Simulation summary

RbK2WS4 (I-42m); HSE; computed band gap: 0.00 eV